DFT results

At the HSE06+D3(BJ) level, As at the Te position (AsTe) in Ga4TeSe3 [P21/m, No. 11] (1-in-4 replacement) shows a calculated maximum gap around the Fermi energy of 1.146 eV and a calculated energy separation between the highest filled and lowest empty states of 0.000 eV.